Calculated properties

| compound | system | theory | remark | result |
|---|---|---|---|---|
| bare NiSi (010) substrate (Pnma axes, b < a, c) | C atom (bonded to 2 C and F; one of 2 alike) of intact adsorbed hexafluorobutadiene, 0.89 nm⁻² coverage | r2SCAN+rVV10 | the thin slab distorts; the surface is metastable, as it has a lower form; at best metastable, as a reacted form is lower | C-C bond length (min) 1.34 Å; max. C-C bond distance 1.51 Å; d(C–F) 1.34 Å; height along the surface normal, measured from the adsorbate-free slab's topmost heavy atom 2.5 Å |
| dried non-crystalline SiO$_2$ with strained, surface-exposed Si and free OH at an areal density of 1.4 nm⁻² | C atom (in C5H9O2; bonded to 4 C) of reacted tBuCOOH (split into C5H9O2 (on Si) and H (on O)), 0.69 nm⁻² coverage | r2SCAN+rVV10 | one small patch, and a learned potential made the glass; the surface is metastable, as it has a lower form; other products may be lower | C-C bond length (min) 1.51 Å; max. C-C bond distance 1.54 Å; height along the surface normal, measured from the adsorbate-free slab's topmost heavy atom 2.0 Å |
| clean Ta(110) surface | C atom (in C8H10O2Ru; bonded to 3 C and Ru; one of 2 alike) of the adsorbed product of the step Ru(dmbd)(CO)3 → Ru(dmbd)(CO)2* + CO* (dmbd = 2,3-dimethylbutadiene), 0.81 nm⁻² coverage | r2SCAN+rVV10 | the product may have lower forms | C-C bond length (min) 1.43 Å; max. C-C bond distance 1.50 Å; d(C–Ru) 2.18 Å; height along the surface normal, measured from the adsorbate-free slab's topmost heavy atom 4.2 Å |
| hydroxylated monoclinic HfO$_2$(-111) surface (2.3 terminal OH/nm², 2.3 bridging OH/nm²) | C atom (in C7H9Ru; bonded to 3 C and Ru) of the adsorbed product of the step O-H* + Ru(EtCp)2 → O-Ru(EtCp)* + EtCpH, 0.76 nm⁻² coverage | r2SCAN+rVV10 | the product may have lower forms | C-C bond length (min) 1.43 Å; max. C-C bond distance 1.50 Å; d(C–Ru) 2.14 Å; height along the surface normal, measured from the adsorbate-free slab's topmost heavy atom 2.2 Å |
| (2×2) phase of fcc-site O on Ir(111) at 1/4 ML coverage | C atom (bonded to 3 C and Ru; one of 2 alike) of intact adsorbed Ru(EtCp)2, 0.98 nm⁻² coverage | r2SCAN+rVV10 | partly dissociated, with a bond stretched by over 18% | C-C bond length (min) 1.43 Å; max. C-C bond distance 1.49 Å; d(C–Ru) 2.21 Å; height along the surface normal, measured from the adsorbate-free slab's topmost heavy atom 3.1 Å |
| clean TiN(100) | C atom (in C4F5; bonded to 2 C and F) of reacted hexafluorobutadiene (split into C4F5 (on Ti) and F (on Ti)), 0.86 nm⁻² coverage | r2SCAN+rVV10 | other products may be lower | C-C bond length (min) 1.33 Å; max. C-C bond distance 1.43 Å; d(C–F) 1.42 Å; height along the surface normal, measured from the adsorbate-free slab's topmost heavy atom 2.8 Å |
| clean MgO(100) | C atom (bonded to 2 C and N) of intact adsorbed aniline, 0.71 nm⁻² coverage | r2SCAN+rVV10 | - | C-C bond length (min) 1.39 Å; max. C-C bond distance 1.40 Å; d(C–N) 1.40 Å; height along the surface normal, measured from the adsorbate-free slab's topmost heavy atom 2.8 Å |
| clean Ru(0001) surface | C atom (bonded to 3 C and Ru; one of 3 alike) of intact adsorbed (2,4-dimethylpentadienyl)(ethylcyclopentadienyl)ruthenium, 0.99 nm⁻² coverage | r2SCAN+rVV10 | partly dissociated, with a bond stretched by over 18% | C-C bond length (min) 1.42 Å; max. C-C bond distance 1.51 Å; d(C–Ru) 2.22 Å; height along the surface normal, measured from the adsorbate-free slab's topmost heavy atom 3.2 Å |
| Mo(110), with half a layer of O in threefold hollows (2×1) | C atom (bonded to 4 C) of intact adsorbed tBuCOOH, coverage 0.89 per nm² | r2SCAN+rVV10 | - | C-C bond length (min) 1.51 Å; max. C-C bond distance 1.54 Å; height along the surface normal, measured from the adsorbate-free slab's topmost heavy atom 3.1 Å |
| H-terminated Si(111) (one H per top-layer Si atom) | C atom (in C5H9O2; bonded to 2 C and O) of reacted acetylacetone (enol) (turned into C5H9O2 (with H from the slab, on Si)), 0.87 nm⁻² coverage | r2SCAN+rVV10 | other products may be lower | C-C bond length (min) 1.34 Å; max. C-C bond distance 1.49 Å; d(C–O) 1.36 Å; height along the surface normal, measured from the adsorbate-free slab's topmost heavy atom 3.6 Å |
| diamond(100)-(2×1), with one H on each dimer atom | surface C atom (bonded to 4 C; 0.8 Å below the surface's top heavy atom; one of 16 alike) | r2SCAN+rVV10 | - | C-C bond length (min) 1.53 Å; max. C-C bond distance 1.56 Å |
| gaseous bis(pentamethylcyclopentadienyl)strontium (Sr(C5Me5)2) | C atom (bonded to 3 C and Sr; one of 10 alike), isolated molecule | r2SCAN+rVV10 | - | C-C bond length (min) 1.42 Å; max. C-C bond distance 1.50 Å; d(C–Sr) 2.76 Å |
| hydroxylated m-ZrO$_2$(-111) at a bridging OH coverage of 4.5 nm⁻² | C atom (bonded to 2 C and O) of intact adsorbed hexafluoroacetylacetone (enol), 0.75 nm⁻² coverage | r2SCAN+rVV10 | at best metastable, as a reacted form is lower; a bond of the surface opens | C-C bond length (min) 1.34 Å; max. C-C bond distance 1.51 Å; d(C–O) 1.35 Å; height along the surface normal, measured from the adsorbate-free slab's topmost heavy atom 1.8 Å |
| gaseous ethylbenzene (PhEt) | C atom (bonded to 3 C), free gas-phase molecule | r2SCAN+rVV10 | - | C-C bond length (min) 1.39 Å; max. C-C bond distance 1.50 Å |
| gaseous methoxo(methyl)bis(methylcyclopentadienyl)hafnium (Hf(MeCp)2Me(OMe)) | C atom (bonded to 3 C and Hf; one of 2 alike), free gas-phase molecule | r2SCAN+rVV10 | - | C-C bond length (min) 1.41 Å; max. C-C bond distance 1.49 Å; d(C–Hf) 2.55 Å |
| distorted form of the adsorbate-free c-TaN(100) surface | C atom (in C5H7O; bonded to 2 C, and to Ta of the surface) of reacted acetylacetone (enol) (split into C5H7O (on Ta) and OH (on Ta)), 0.65 nm⁻² coverage | r2SCAN+rVV10 | the thin slab distorts; the surface is metastable, as it has a lower form; other products may be lower | C-C bond length (min) 1.40 Å; max. C-C bond distance 1.51 Å; C–Ta bond length to the surface 2.13 Å; height along the surface normal, measured from the adsorbate-free slab's topmost heavy atom 1.7 Å |
| gaseous tris(tert-butyl)aluminium (Al(tBu)3) | C atom (bonded to 3 C and Al; one of 3 alike), isolated molecule | r2SCAN+rVV10 | - | C-C bond length (min) 1.53 Å; max. C-C bond distance 1.54 Å; d(C–Al) 2.00 Å |
| clean Al(111) surface | C atom (bonded to 2 C and O, and to Al of the surface) of intact adsorbed acetylacetone (enol), 0.91 nm⁻² coverage | r2SCAN+rVV10 | - | C-C bond length (min) 1.48 Å; max. C-C bond distance 1.51 Å; d(C–O) 1.54 Å; C–Al bond length to the surface 2.11 Å; height along the surface normal, measured from the adsorbate-free slab's topmost heavy atom 2.3 Å |